DFT results

crystal; space group; system; method; remark; result
Ta₂VS₂Se₄; #156; -; rev-vdW-DF2; -; ΔEf -0.84 eV/atom
Hf₄ZrN₄; #87; -; GGA-PBEsol; -; bulk modulus K 240 GPa
Hg2Zn3Se3Te2; Cm; -; r²SCAN; -; cell volume per atom 27.5 Å³/atom
Lu2Pt2O7; Fd-3m; -; revPBE0; -; "optical absorption threshold at 10 per micron 5.212 eV; R at 589 nm 16.14 %; refractive index at 589 nm 2.343; k (589 nm) 0.000; refractive index at 193 nm 2.714; k (193 nm) 1.677"
PtPd₂Mg; #123; -; r²SCAN; -; "density 11.81 g/cm3; average nearest-neighbor distance 2.772 Å; cell length a 3.954 Å; cell length c 3.887 Å; mean bond length between the Mg site and its 12 nearest neighbours 2.780 Å"
KNp₂Te₆; #71; +1% biaxial strain in the (001) plane; HSE; doubtful: the k-points may have missed a band edge, or a crossing of bands; "spin polarization near the Fermi level 67.63 %; max. atomic spin moment ms 3.580 μB"
Ti₄NiGaN₂; #187; -1.5% uniaxial strain along [1-100], other dimensions held; PBEsol+DMFT; -; "largest local d moment surviving at long times in the paramagnet 0.120 μB; max. instantaneous d moment 1.548 μB; quasiparticle mass renormalisation 1.215"
Co4GeSi; P4/mmm; on the lattice of Pt4GeSi; PBEsol+SOC; -; net spin moment 0.56 Bohr magnetons per atom